r²SCAN predicts that the La2RuFeSi4 (010) surface (space group Amm2, No. 38) (6.3 Å thick film) has a magnetization M of 0.37 μB per atom. HSE06+D3 gives a sheet of CuF3 (space group C2/m) (2 layers) a magnetization M of 0.50 μB per atom. HSE predicts that the Co2PdNi2 (110) surface (space group I4/mmm, No. 139) (3.6 Å thick film) (remark: doubtful: the cells may be in different spin or electronic states, so their differences needn't come from the stated change) has a magnetization M of 1.36 μB per atom. r2SCAN+rVV10 predicts that the chromium dinitride (11-20) surface (space group P-6m2, No. 187) (5.4 Å thick film) (remark: doubtful) has a magnetization M of 0.33 μB per atom. HSE gives a (101)-oriented slab of Sc5Cu4Al (~13 Å thick ({510} of the parent cubic lattice), outermost Cu replaced by Ag) a magnetization M of 0.05 μB per atom. HSE gives a (100)-oriented slab of TaCoNi2 (ca. 7 Å thick, outermost cobalt exchanged for iron) a magnetization M of 0.45 μB per atom. HSE03 gives CrSb3S8 (space group R-3m) a magnetization M of 0.22 μB per atom. r²SCAN gives a (101)-oriented slab of ZrCo2Ni4 (about 11 Å thick, orientation given in the ordered crystal's axes, with gold in place of the outermost nickel) (remark: doubtful: the cell isn't fully relaxed) a magnetization M of 0.62 μB per atom. r2SCAN+rVV10 gives the Sc5CoAg4 (110) surface (space group P4/mmm, No. 123) (6.9 Å thick film) (remark: doubtful) a magnetization M of 0.08 μB per atom. BEEF-vdW predicts that Ag2PbMnCl6 (space group R-3, No. 148) has a magnetization M of 0.50 μB per atom. SCAN predicts that Na3LiMn2Br4Cl4 (space group Pm) has a magnetization M of 0.71 μB per atom. optB86b-vdW+SOC predicts that the (100) surface of BaMnIrAs2 (space group I-4m2) (3.9 Å film) (remark: not the ground state) has a magnetization M of 0.79 μB per atom.